Computed values

rev-vdW-DF2 gives Al(CH<sub>3</sub>CH(CH<sub>2</sub>)CH<sub>3</sub>)3F* → Al(CH<sub>3</sub>CH(CH<sub>2</sub>)CH<sub>3</sub>)3* + F* on the Al/Ir-terminated IrAl(110) surface (remark: the barrier may be far too high, as the path may not begin at the reactant's lowest pose) a Al-F distance in the transition state (breaking bond) of 2.56 Å, a magnitude of the transition state's imaginary frequency (rigid slab) of 71 cm-1, a net Bader charge on the adsorbate in the transition state of -0.73 e and a zero-point correction to the forward barrier of -0.18 eV.